Simulation summary

N1 Sb1 Ti2 [P6₃/mmc] by r²SCAN → volume 14.5 Å³ per atom
PaOs [Cmcm] by r²SCAN → ρ 16.59 g/cm3, energy of cohesion 7.74 eV atom⁻¹, Fermi-level density of states 0.672 per eV per atom